First-principles data

When Ti4Ni4In2BiSb [I-4] is calculated with HSE06, the calculated band gap is 0.6 eV.
We ran PBEsol on NiCu3 [I4/mmm] and found that its formation energy is 0.0 eV/atom.
We ran SevenNet-l3i5 (machine-learned potential) on B4PAsSb2 [Pmm2] (remark: without LO-TO splitting) and found that its highest zone-center phonon frequency is 678 cm-1.
When Al3P2As [P3m1] (at 2 GPa) is calculated with HSE06, the calculated smallest direct gap is 3.302 eV.